Ti2AlGe3 [Amm2] by DFT (r2SCAN) -> interband ε2 (3 eV) 19, interband ε2 (5 eV) 16
ZrCuZnSn [Pmmm] by DFT (r2SCAN) -> interband ε2 (3 eV) 14, interband ε2 (5 eV) 12